Calculated properties

unsupported (111) nanosheet comprising 2 cationic layers of orthorhombic Pca21-HfO2, polar axis c, with 4 × (O replaced by 2 F) on each face per 45 Å² cell by r²SCAN+rVV10 (remark: not checked against measurements; it may have no barrier to the lower form; only metastable) => film-interior average bond length of fluorine bound to 3 cations 2.30 angstrom, mean Bader charge on F with 3 cation neighbors, film interior -0.80 e